First-principles data

With OFR2, we obtain for rhombohedral Ni2PtSe6 (R-3) (remark: doubtful: it includes the strain energy of another functional's geometry) an E_mix (ref. NiSe2 and PtSe2, both P-3m1) of 8.796 meV atom⁻¹.

With DFT-PBEsol, we obtain for Sn3Pb2Si3 (Amm2) (at 1 GPa) (remark: without LO-TO splitting) a maximum zone-center phonon frequency (no LO-TO splitting) of 395 cm^-1.

Calculations on trigonal LaPtI (P-3m1) (+1.5% biaxial strain in the (0001) plane) with r²SCAN+D3(BJ) (remark: without LO-TO splitting) yield a maximum zone-center phonon frequency (no LO-TO splitting) of 165 cm^-1.

With PET-OMat-S (machine-learned potential), we obtain for CrFeCoSi (F-43m) an enthalpy of formation of -0.24 eV atom⁻¹.

With DFT-PBEsol, we obtain for trigonal Rh2In3 (P-3m1) (-0.8% uniaxial strain along [0001]) a mean atomic volume of 18.8 A^3/atom.

With HISS+SOC, we obtain for orthorhombic WO3 (Pbcm) (+1.5% uniaxial strain along [100]) a computed electronic band gap of 3.14 eV. As measured, unstrained WO3 (P21/c) has a band gap of 2.8 eV (approximate).

With r²SCAN+rVV10, we obtain for trigonal Ge4S2Se5Te (P3m1) a N(E) within ~0.4 eV of E_F of 0.263 states/eV per atom.

With r²SCAN+D3(BJ)-ATM, we obtain for cubic Fr2AgGaF6 (Fm-3m) (-1.5% biaxial strain in the (111) plane) a mean atomic volume of 17.2 A^3/atom.

With PBEsol+D3(BJ), we obtain for orthorhombic BaMg3O4 (Cmmm) an enthalpy of formation of -2.66 eV atom⁻¹.

Calculations on trigonal MoVN (P3m1) with WC yield a N(E) within ~0.2 eV of E_F of 0.690 states/eV per atom and an average band velocity magnitude at E_F of 4.702 10⁵ m/s.

With MACE-MPA-0 (machine-learned potential), we obtain for monoclinic Ge2SeS2 (Cc) an enthalpy of formation of -0.22 eV atom⁻¹.

Calculations on orthorhombic In4BSb5 (Imm2) with DFT-HSE06 yield an enthalpy of formation of 0.00 eV atom⁻¹.

With PET-OMAD-S (machine-learned potential), we obtain for orthorhombic NbInGa (Cmcm) a Hill shear modulus of 58.13 GPa, a VRH Young's modulus of 150.1 GPa, a Poisson's ratio (Voigt–Reuss–Hill average) of 0.291, a longitudinal sound speed in the polycrystalline material of 4.812 km s⁻¹, an aggregate shear-wave velocity V_S of 2.613 km s⁻¹ and an elastic Debye temperature θ_D of 330.9 K.

With RPA@PBEsol, we obtain for rhombohedral NbZrCN (R3m) (remark: doubtful: it includes the strain energy of another functional's geometry) an enthalpy of formation of -1.18 eV atom⁻¹.

Calculations on orthorhombic AgNbWAl9 (Fmm2) with DFT-PBEsol yield a N(E) within ~0.4 eV of E_F of 0.356 states/eV per atom.

With r²SCAN+rVV10, we obtain for trigonal ZrMoSe3Te (P3m1) (at 1 GPa) a length of lattice vector a of 3.496 Å, a unit-cell parameter c of 13.26 Å, a volumetric mass density of 6.527 g/cm3, an average nearest-neighbor distance ⟨d_NN⟩ of 2.643 Å, a shortest Mo nearest-neighbour distance of 2.572 Å and a first-shell Mo bond distance (max.) of 2.574 Å.